DFT results

* Li2GaMoF8 (Cmmm, orthorhombic): r2SCAN+U density-of-states mass of conduction electrons 0.69 mₑ, effective conduction band density of states (300 K) 1.5e+19 per cm³, separation between the lowest conduction band and the next one of the same spin 0.93 eV, exchange splitting between the conduction band minima of the two spin channels 0.34 eV, valence-band hole effective mass 5.5 mₑ, effective hole mass for density of states calculations 4.7 mₑ
* ordered Mg0.25Hg0.25Zn0.5Se (I-42m, tetragonal): HSE theoretical lowest direct bandgap 1.98 eV, theoretical band gap in the presence of spin-orbit coupling 1.85 eV, theoretical smallest direct gap including spin–orbit coupling (SOC) 1.85 eV
* ordered MgHf0.5Zr0.5 (P2_1/m, monoclinic): r²SCAN spectral width of the indefinite-permittivity range 0.00 eV, mean interband ε″ (800–2500 nm) 40
* BaCe2NiS5 (I4/mcm, tetragonal): r²SCAN ΔH_f -2.01 eV atom⁻¹
* Ti3GeO7 (P2_1/m, monoclinic): r2SCAN+U conduction-band effective mass 2.10 mₑ
* SrPtAl3 (I4mm, tetragonal): r²SCAN stiffness coefficient c11 135 GPa, stiffness coefficient c12 31.7 GPa, stiffness coefficient c13 66.2 GPa, stiffness coefficient c33 139 GPa, stiffness coefficient c44 46.5 GPa, stiffness coefficient c66 35.1 GPa
* Fr2NiO2 (I4/mmm, tetragonal): r2SCAN+U+rVV10 average Bader volume per Fr atom 39.1 Å³, average Bader volume per Ni atom 21.6 Å³, average Bader volume per O atom 17.7 Å³
* NbWO5 (C2/c, monoclinic): HSE theoretical lowest direct bandgap 1.06 eV
* Na3Ga(PO4)2 (P-1): r2SCAN shifted to the HSE06 gap zero-frequency electronic refractive index 1.56, optical dielectric constant 2.45, 589 nm refractive index 1.58, long-wavelength Δn 0.007, double refraction for 589 nm light 0.008, Abbe value 74
* Sc2RuInC (P4/mmm, tetragonal): r²SCAN wavelength of the dip in R(λ) 520 nm, dip reflectance 43 %
* Mo2Si (I4/mcm, tetragonal): r²SCAN real dielectric function ε_1(633 nm) 2.9, imaginary part of the dielectric constant at a wavelength of 633 nm 29
* Ti2TaNb (F-43m): r²SCAN V/N 17.7 Å³/atom
* K4Y3BiO8 (R-3m, rhombohedral): r2SCAN shifted to the HSE06 gap + spin-orbit coupling zero-frequency electronic refractive index 1.95, optical dielectric constant 3.79, 589 nm refractive index 2.01, long-wavelength Δn 0.107, double refraction for 589 nm light 0.115, Abbe value 21
* LaMgIn2 (P4/mmm, tetragonal): r²SCAN optical absorption per unit volume of a small spherical particle in water between 400 and 700 nm 21 μm²/μm³, optical absorption per unit volume of a small spherical particle in water between 700 and 1350 nm 3.2 μm²/μm³
* CsPuVS4 (P2_1/m, monoclinic): r2SCAN+rVV10 volume magnetization μ_0M 0.37 T, spin polarization P at the Fermi energy 100 %
* Hf2MnSi2 (C2/m, monoclinic): r²SCAN number of 5d electrons per hafnium atom in filled states 3.2, centroid of the occupied Hf 5d PDOS (E_F = 0) -2.52 eV, number of 3d electrons per manganese atom in filled states 5.9, centroid of the occupied Mn 3d PDOS (E_F = 0) -2.46 eV, number of 3p electrons per silicon atom in filled states 3.0, centroid of the occupied Si 3p PDOS (E_F = 0) -3.80 eV